crystal & case & theory & remark & isotropic hyperfine coupling constant for ⁹Be [MHz] & ⁹Be anisotropic hyperfine parameter b (A∥ = a + 2b) [MHz] & C$_{Q}$(⁹Be) [MHz] & atomic spin population (Voronoi partitioning) [electrons] \\
\hline
diamond (C) & hydrogen-beryllium pair ($\mathrm{H_{i}}$–$\mathrm{Be_{C}}$), charge 0, spin 1/2, about Cs symmetry, nucleus: Be with 1 H at 1.25 Å and 4 C at 1.58 to 1.87 Å, part of the defect, 1.8 Å from the atom with the most spin & PBEsol on HSE06 geometries & probably depends on the cell's size & -2.82 & -2.01 & -2.27 & 0.061 \\